Calculated properties

silicon dangling bond back-bonded to three silicon atoms near the interface of Al2O3 with Si(001), 0.5 Å into the Si from interface 2, the lower (001) face of Si against Al2O3, total charge 0, reaction: Si-H + H2O → Si-OH + H2 by r²SCAN + transition-state theory with a kT/h prefactor (remark: one path at one site in one model; not checked against measurements) → log10 k_−1 (k_−1 in s⁻¹, reverse step, ZPE-corrected) at 125 °C -14.2, log10 k_−1 (k_−1 in s⁻¹, reverse step, ZPE-corrected) at 400 °C -2.9
a-InGaZnO (In:Ga:Zn = 5:1:3), O atom (neighbours Ga at 1.88 Å (which has 3 O), In at 2.05 Å (5 O), In at 2.18 Å (6 O); 2.96 Å from the defect) at an O vacancy (charge 0; the missing O was bonded to 1 In, 1 Ga and 1 Zn; nearest metals Ga at 1.4 Å, Zn at 1.6 Å, In at 2.1 Å, Zn at 3.3 Å and Zn at 3.4 Å) by LAK with a full core hole on r²SCAN geometries (remark: such values missed their lab check; a learned potential made the glass) → O K-edge NEXAFS onset shift referenced to the same atom without the defect -0.48 eV, O K-edge XAS centroid shift vs. the same atom in the defect-free structure 0.10 eV
BaSnO3 (Pm-3m), cubic perovskite structure by r2SCAN meta-GGA → net Bader charge of Sn on the site with 6 O nearest neighbors 2.57 e, net Bader charge of O on the site with 2 Sn nearest neighbors -1.38 e, net Bader charge of Ba on the site with 12 O nearest neighbors 1.58 e
non-crystalline As2Se3, reaction As-Se + NH3 → As-NH2 + H-Se of one molecule with one As-Se bond, at one 2.46 Å bond picked for a low transition state, with the attacked As bonded to 3 Se, and the leaving Se to 2 As at an angle of 91° to the bond by PBE0-D3(BJ) on r²SCAN+rVV10 geometries (remark: a learned potential made the glass) → theoretical Eg(Γ) before the molecule arrives 2.72 eV, theoretical cell bandgap at the Γ point with the molecule adjacent, prior to reaction 2.71 eV, theoretical supercell bandgap at the Γ point in the transition state 2.59 eV, theoretical product-state energy gap of the cell at the Gamma point 2.68 eV
CuAl2 (I4/mcm), Cl at a vacancy of Al near Al on Cu's site by r²SCAN + defect scattering theory (remark: not checked against measurements) → orientationally averaged specific residual resistivity (dilute limit) 15.0 μΩ cm per at.%, specific residual resistivity along the a axis (dilute limit) 15.9 μΩ cm per at.%, c-axis residual resistivity per atomic percent in the dilute limit 13.1 μΩ cm per at.%
Cl on O's site in amorphous In-Ga oxide (In:Ga = 3:1), mean over sites by HSE06 + transition-state theory with r²SCAN prefactors (remark: a learned potential made the glass; not checked against measurements; a lower hop is often missed; one hop doesn't show how mobile it is) → log10 of the Cl hopping rate in s⁻¹ over the lowest barrier, charge state +1, at 100 °C -4.7, log10 of the Cl hopping rate in s⁻¹ over the lowest barrier, charge state +1, at 250 °C 0.3, log10 of the Cl hopping rate in s⁻¹ over the lowest barrier, charge state +1, at 400 °C 3.1
InGaZnO4 (P2/m), Al on Zn's site next to a vacancy of Ga, with its cations ordered, net spin 1 μB at charge +1 and 0 μB at charge 0 by r2SCAN meta-GGA (remark: one charge is never the lowest (negative U); the spin is unsure; this method missed its lab check) → (0/+) thermodynamic transition level above the valence band edge 0.61 eV, (0/+) thermodynamic transition level below the conduction band edge 1.18 eV
MoCl5 on Si-terminated tetragonal MoSi2(112) with 3.2 N(CH3)2 nm⁻² preadsorbed, 1.24 nm² cell by rev-vdW-DF2 → q_Bader(ads) -1.73 e, work function change upon adsorption, ΔΦ 1.03 eV, highest-frequency harmonic mode of the adsorbate 332 cm^-1
a-InGaZnO (In:Ga:Zn = 1:4:1), Ga atom (bonded to 5 O; 3.79 Å from the defect) at an O vacancy (charge 0; the missing O was bonded to 3 In and 1 Ga; nearest metals Ga at 1.6 Å, In at 1.8 Å, In at 2.6 Å, In at 2.7 Å and Ga at 3.2 Å) by r2SCAN meta-GGA (remark: not checked against measurements; a learned potential made the glass; with the core hole its sign may differ) → initial-state Ga 1s binding energy relative to the average for gallium in the defect-free film 0.19 eV, Ga 1s binding energy shift without final-state effects, relative to the same atom in the absence of the defect 0.10 eV
gaseous ZnMe(NEtMe), name: (ethylmethylamido)(methyl)zinc by G0W0@ωB97X-D3(BJ)//ωB97X-D3(BJ) → binding energy of occupied level 1 counted down from the HOMO, degenerate levels counted once 7.7 eV
pristine (110) surface of rutile GeO2, ordered monolayer of the sulfonic acid C8H18O3S (R-SO3H → RSO3* + H*, R = octyl, H* on a surface anion) by BEEF-vdW on rev-vdW-DF2 geometries (remark: not checked against measurements; sensitive to the slab's thickness; a small difference, which magnifies errors) → incremental reaction energy per added molecule (2.80 → 3.74 nm⁻², negative if exothermic) -0.9 eV
non-crystalline GeSe, reaction Ge-Se + HCl → Ge-Cl + H-Se of one molecule with one Ge-Se bond, at one 2.4 Å bond picked as typical, with the attacked Ge bonded to 4 Se, and the leaving Se to 2 Ge at an angle of 98° to the bond by r²SCAN+rVV10 (remark: not checked against measurements; a learned potential made the glass) → encounter complex energy relative to the infinitely separated molecule and glass 0.12 eV